DFT results

YAgZrS4 (Imma), Br substituting for S (next to 1 Ag, 2 Y and 1 Zr), 1 in 16 by DFT-LDA (remark: doubtful: it includes the strain energy of another functional's geometry) → substitution energy E_sub -0.20 eV
Ga3In5Se4Te4 (#156), As substituting for Se (As_Se) (site 2 of 4), 1/12 substitution by r2SCAN+D3(BJ) → substitution energy E_sub 1.22 eV
CS2SeY4 (#10), B substituting for S (B_S) (site 2 of 2), 1/8 substitution by HSE06 hybrid DFT → substitution energy E_sub 5.03 eV
CoFeHfSi2 (#119), Mn substituting for Co (Mn_Co), 1/5 substitution by r2SCAN meta-GGA → substitution energy E_sub 0.59 eV
HfPd9Zn2 (#123), In substituting for Zn (In_Zn), 1/4 substitution by PET-OMat-S (machine-learned potential) → substitution energy E_sub -0.53 eV
GaIn8Pt3 (#221), Co substituting for Pt (Co_Pt), 1/6 substitution by r2SCAN+rVV10 → substitution energy E_sub 2.13 eV
Zr2CuS4 (I41/amd), Cd substituting for Cu, 1 in 4 by HSE06 hybrid DFT (remark: doubtful: it includes the strain energy of another functional's geometry) → substitution energy E_sub 0.51 eV
S7Se3Sn4Zr (#156), I substituting for Se (I_Se) (site 1 of 3), 1/9 substitution by HSE06+D3(BJ) (remark: doubtful: it includes the strain energy of another functional's geometry) → substitution energy E_sub 0.42 eV
CdSb2Si (#122), vanadium substituting for Si, 1/8 substitution by SCAN+rVV10 (remark: doubtful: it includes the strain energy of another functional's geometry) → substitution energy E_sub 0.67 eV
S3TeW2, Bi substituting for W (Bi_W) (next to 5 S and 1 Te) in a sheet, 1/12 substitution by DFT-LDA (remark: doubtful: it includes the strain energy of another functional's geometry) → substitution energy E_sub 5.04 eV
chalcopyrite zinc tin diarsenide (#122), Rh substituting for Zn (Rh_Zn), 1/8 substitution by PET-OMat-S (machine-learned potential) → substitution energy E_sub 0.91 eV
In3Al2P5 (C2/m), Zn substituting for Al, 1 in 6 by HSE06 hybrid DFT (remark: doubtful: it includes the strain energy of another functional's geometry) → substitution energy E_sub 1.17 eV
AsGa3PSb (#4), Te substituting for Sb (Te_Sb), 1/8 substitution by DFT-LDA (remark: doubtful) → substitution energy E_sub 0.18 eV
AuLaSi3Y (#69), Cd substituting for Au (Cd_Au), 1/4 substitution by r2SCAN meta-GGA → substitution energy E_sub 1.76 eV
InGa4Al3N8 (Pm), O substituting for N (site 3 of 8), 1 in 16 by HSE06 hybrid DFT (remark: doubtful: it includes the strain energy of another functional's geometry) → substitution energy E_sub -0.51 eV
Al5Pt (#140), Ir substituting for Pt (Ir_Pt), 1/4 substitution by DFT (PBEsol) → substitution energy E_sub -0.09 eV